Computed values

orthorhombic SnGeSe2 (Pmc21, orthorhombic), biaxial ε∥ = +0.5%, (001) plane
functional: LDA
directionally averaged hole effective mass (harmonic mean): 0.327 m_e
energy relative to the unstrained structure: 0.346 meV per atom
mean in-plane normal stress in the tension-positive convention: 0.459 GPa